mBEEF predicts that ordered TiPtSi0.5Ge0.5 in P-4m2 has an alloy formation enthalpy from the F-43m parent compounds TiPtGe and TiPtSi of -0.341 meV/atom.